DFT results

crystal  symmetry  system  method  remark  result
AlMeCl2 adsorbed on fluorinated α-Al2O3(0001), with 15.3 bridging F per nm²  -  associative (non-dissociative) adsorption at 0.73 nm⁻²  HSE06-D3//r²SCAN+rVV10  not checked against measurements; counts from the monomer, though the vapour can be largely dimers  adsorption energy E_ads (negative = exothermic) -0.53 eV
SeOCl⁻ + O dissociation channel of electron attachment to an isolated SeO₂Cl molecule  -  -  CCSD(T)//ωB97X-D3(BJ)  not checked against measurements; a ground state's spin is unsure  thermodynamic threshold (T = 0 K) 0.34 eV
gaseous BH2(CF3)⁻  -  doublet, anion of: (trifluoromethyl)borane  ωB97X-D3(BJ)  -  B partial atomic charge (Hirshfeld) -0.29 e; Hirshfeld charge on each H atom -0.13 e; Hirshfeld charge on the CF₃ group -0.44 e; Hirshfeld spin population ρ_spin(B) 0.69; Hirshfeld atomic spin population of each H 0.05; CF3 Hirshfeld spin population 0.20
capture of a free electron by vapor-phase SiCl₂(C₂H₄) with dissociation to SiCl₂⁻ + C₂H₄  -  -  r²SCAN-D4//ωB97X-D3(BJ)  not checked against measurements  thermodynamic threshold (T = 0 K) -0.17 eV
aluminum  Fm3̄m  pair of substitutional ruthenium (replacing aluminum) and interstitial oxygen atoms, supercell, N_sites = 108  PBEsol on rescaled r²SCAN geometries  not checked against measurements; takes r2SCAN's k-mesh correction, which is too large for this functional; may not be converged with the k-mesh; only an order of magnitude, with no vibrational entropy  log₁₀ K_pair at 100 °C (dilute-limit equilibrium ratio of pair concentration to the product of isolated-solute concentrations, all per host atom) 2.2; log₁₀ K_pair at 400 °C (dilute-limit equilibrium ratio of pair concentration to the product of isolated-solute concentrations, all per host atom) 1.8
gas-phase abstraction pathway from In(CH₃)₃ + OH to In(CH₂)(CH₃)₂ + H₂O  -  -  transition-state theory with Eckart tunneling on r²SCAN-D4//ωB97X-D3(BJ)  in ωB97M-V at 300 °C it's limited by collisions, so only an upper bound; overstated, as the saddle lies below the reactants  log10 of the high-pressure-limit rate constant (cm³ molecule⁻¹ s⁻¹) at 100 °C -9.2; log10 of the high-pressure-limit rate constant (cm³ molecule⁻¹ s⁻¹) at 200 °C -9.2; log10 of the high-pressure-limit rate constant (cm³ molecule⁻¹ s⁻¹) at 300 °C -9.2; log10 of the high-pressure-limit rate constant (cm³ molecule⁻¹ s⁻¹) at 400 °C -9.1
Zn_W point defect in suspended monolayer 2H-WSe₂  -  -  dielectric-dependent range-separated hybrid r²SCAN  such values missed their lab check  trap level Et − Ev (-/2-) 2.39 eV; trap depth Ec − Et (-/2-) 0.19 eV; (-1/-2) charge transition level relative to the vacuum level -3.38 eV
amorphous InGaZnO4  -  O atom (bonded to 2 In and 1 Ga; 2.60 Å from the defect) at an O vacancy holding two H (charge 0; as two H on metals; the missing O was bonded to 2 In and 1 Ga; nearest metals In at 2.0 Å, Ga at 2.0 Å, In at 2.9 Å, Ga at 3.6 Å and Ga at 3.9 Å)  HSE06 on r²SCAN geometries  such values missed their lab check; a learned potential made the glass; includes a lasting rearrangement of the glass  electric quadrupole coupling constant C_Q of the O-17 nucleus 5.06 MHz
silicon  -  Sc_Si, lowest-energy configuration for each charge state  DFT (r2SCAN)  -  relaxation volume for q = -1, EF at the VBM 14.8 Å3; relaxation volume (charge state -1, electron reservoir at the CBM) 17.6 Å3; linear strain dependence of the formation energy under in-plane biaxial tension on (001), defect charge -1, Fermi level pinned at the valence band edge -113 meV/%; dE_f/dε (uniaxial stress ∥ [110], tensile ε > 0, q = -1, EF = E_VBM) -53 meV/%
amorphous Ta48Al12C40  -  melt-quenched  DFT (PBEsol)  some light atoms bonded to each other; one sample is partly crystalline; a learned potential made the glass  mass density 12.2 g/cm3
an adlayer of atomic O on Al/Rh-terminated RhAl(110)  -  1.01 nm² cell  rev-vdW-DF2  the surface itself rearranges; at best metastable in rev-vdW-DF2; may be far too high, as forms that rebuild the surface were set aside  work function of the adsorbate-covered surface at 15.8 per nm² 5.63 eV; mean Bader partial charge summed over each adsorbate, at 15.8 adsorbates per square nanometer -1.43 e
NiAl  Pm-3m  free-standing 0.61 nm thick (110) film, 3 atomic layers  RPBE on rescaled r²SCAN geometries  this method missed its lab check on elements' work functions  work function 4.59 eV
BH₂OC(CH₃)(CHC(CH₃)(O))* → BHOC(CH₃)(CHC(CH₃)(O))* + H* on Ru(0001)  -  -  optB88-vdW//rev-vdW-DF2  not checked against measurements  reaction energy for separately adsorbed reactants and products -0.11 eV
ScAl₇N₈  Cm  Ba_Sc, ordered phase of the alloy  DFT (r2SCAN)  -  dNN(Ba–N) at q = -1 2.36 Å; off-center displacement of Ba (charge state -1) 0.21 Å
bare Mo(110)  -  reaction Mo(PhEt)2 → C16H19Mo* + H* (by C-H scission; Mo(PhEt)2 = bis(ethylbenzene)molybdenum) at a full inhibitor layer of bis(dimethylamino)dimethylsilane (bound by SiMe2(NMe2)2 → SiC6H17N2* + ½ H2; 2.0 per nm²), 1.54 nm² cell, gas at 10 Pa  transition-state theory on optB88-vdW//r²SCAN+rVV10  not checked against measurements; a structure isn't fully relaxed; assumes that the H is carried off; the inhibitors move aside, over an unknown barrier; with estimated vibrations  log10 of the net rate per site in s⁻¹ at 150 °C, ignoring competing reactions -5.0; log10 of the net rate per site in s⁻¹ at 250 °C, ignoring competing reactions -4.5; log10 of the net rate per site in s⁻¹ at 350 °C, ignoring competing reactions -4.1
HfO2  Pca21  B on Hf's site  G0W0@r²SCAN + r²SCAN relaxation energies  the carriers may be the host's own; a charge may not be stable; the host's gap may be too narrow; the carriers probably lie mostly on the host's atoms; a doubtful quasiparticle; not converged with the cell's size; not checked against measurements  trap level Et − Ev (2+/+) 0.19 eV